DFT results

| Crystal | Case | Method | Remark | Result |
|---|---|---|---|---|
| Pca2₁ Hf0.5Zr0.5O2 with 6.25% La on cation sites, compensated by vacancies on 1.56% of O sites | (001)-oriented film, ε = +2% (biaxial), one Hf15Zr15La2O63 special quasirandom structure, monodomain, x1 along the long cell axis, x3 along P referenced to fluorite | LDA | not checked against measurements | piezoelectric constant e33 -2.13 C m⁻²; piezoelectric constant e31 -2.19 C m⁻²; piezoelectric constant e32 -1.80 C m⁻²; piezoelectric constant e15 -0.47 C m⁻²; piezoelectric constant e24 0.52 C m⁻² |
| Pca2₁ HfO2 with 3.12% Mg on cation sites, compensated by vacancies on 1.56% of O sites | (111)-oriented film, ε = 0% (biaxial), one Hf31MgO63 special quasirandom structure, monodomain, x1 along the long cell axis, x3 along P referenced to fluorite | GGA-PBEsol | not checked against measurements | piezoelectric constant e33 -1.22 C m⁻²; piezoelectric constant e31 -1.44 C m⁻²; piezoelectric constant e32 -1.36 C m⁻²; piezoelectric constant e15 -0.23 C m⁻²; piezoelectric constant e24 0.64 C m⁻² |
| polar orthorhombic (Pca21) HfO2 with Zr on 25% of the cation sites | stress-free, one quasi-random Hf24Zr8O64 cell, single domain, axis 1 the long one and 3 along the polarization as counted from fluorite | r2SCAN+rVV10 | not checked against measurements | piezoelectric constant e33 -1.46 C m⁻²; piezoelectric constant e31 -1.58 C m⁻²; piezoelectric constant e32 -1.54 C m⁻²; piezoelectric constant e15 -0.24 C m⁻²; piezoelectric constant e24 0.66 C m⁻² |
| polar orthorhombic (Pca21) ZrO2 with In on 6.25% of the cation sites and compensating vacancies on 1.56% of the O sites | (001) film at +2% biaxial strain, one quasi-random Zr30In2O63 cell, single domain, axis 1 the long one and 3 along the polarization as counted from fluorite | GGA-PBEsol | not checked against measurements | piezoelectric constant e33 -1.90 C m⁻²; piezoelectric constant e31 -2.63 C m⁻²; piezoelectric constant e32 -1.83 C m⁻²; piezoelectric constant e15 -0.43 C m⁻²; piezoelectric constant e24 0.59 C m⁻² |
| polar orthorhombic (Pca21) HfO2 | (111) film at +1% biaxial strain, single domain, axis 1 the long one and 3 along the polarization as counted from fluorite | r2SCAN+rVV10 | not checked against measurements | piezoelectric constant e33 -1.34 C m⁻²; piezoelectric constant e31 -1.89 C m⁻²; piezoelectric constant e32 -1.49 C m⁻²; piezoelectric constant e15 -0.31 C m⁻²; piezoelectric constant e24 0.63 C m⁻² |
| wurtzite GaN containing 4.17 at.% dysprosium relative to total cations | fully relaxed, single Ga46Dy2N48 SQS, single domain | r²SCAN | not checked against measurements | piezoelectric constant e33 0.82 C m⁻²; piezoelectric constant e31 -0.43 C m⁻²; piezoelectric constant e15 -0.29 C m⁻²; substrate-clamped piezoelectric coefficient (e31,f) -0.65 C m⁻² |
| wurtzite ZnO with Ca on 8.33% of the cation sites | (0001) film at -2% biaxial strain, one quasi-random Zn44Ca4O48 cell, single domain | GGA-PBEsol | not checked against measurements | piezoelectric constant e33 1.06 C m⁻²; piezoelectric constant e31 -0.75 C m⁻²; piezoelectric constant e15 -0.56 C m⁻²; substrate-clamped piezoelectric coefficient (e31,f) -1.29 C m⁻² |
| wurtzite GaN with La on 33.3% of the cation sites | (0001) film at -2% biaxial strain, one quasi-random Ga32La16N48 cell, single domain | r²SCAN | not checked against measurements; functionals disagree widely | piezoelectric constant e33 0.17 C m⁻² |
| wurtzite Al0.83Sc0.17N containing 50 at.% gallium relative to total cations | fully relaxed, single Ga24Al16Sc8N48 SQS, single domain | r²SCAN | not checked against measurements | piezoelectric constant e33 1.35 C m⁻²; piezoelectric constant e31 -0.54 C m⁻²; piezoelectric constant e15 -0.28 C m⁻²; substrate-clamped piezoelectric coefficient (e31,f) -1.04 C m⁻² |
| calcium- and tin-codoped wurtzite AlN, with 8.33% and 8.33% of cation sites occupied, respectively | fully relaxed, single Al40Ca4Sn4N48 SQS, single domain | GGA-PBEsol | not checked against measurements | piezoelectric constant e33 1.57 C m⁻²; piezoelectric constant e31 -0.65 C m⁻²; piezoelectric constant e15 -0.40 C m⁻²; substrate-clamped piezoelectric coefficient (e31,f) -1.23 C m⁻² |
| wurtzite AlN with Mg on 8.33% of the cation sites and Ti on 8.33% of the cation sites | stress-free, one quasi-random Al40Mg4Ti4N48 cell, single domain | HSE | not checked against measurements | piezoelectric constant e33 1.84 C m⁻²; piezoelectric constant e31 -0.59 C m⁻²; piezoelectric constant e15 -0.26 C m⁻²; substrate-clamped piezoelectric coefficient (e31,f) -1.28 C m⁻² |
| polar orthorhombic (Pca21) HfO2 with Al on 6.25% of the cation sites, compensating vacancies on 1.56% of the O sites and uncompensated vacancies on 3.12% of the O sites | stress-free, one quasi-random Hf30Al2O61 cell, single domain, axis 1 the long one and 3 along the polarization as counted from fluorite | GGA-PBEsol | not checked against measurements | piezoelectric constant e33 -1.13 C m⁻²; piezoelectric constant e31 -1.08 C m⁻²; piezoelectric constant e32 -1.07 C m⁻²; piezoelectric constant e15 -0.15 C m⁻²; piezoelectric constant e24 0.86 C m⁻² |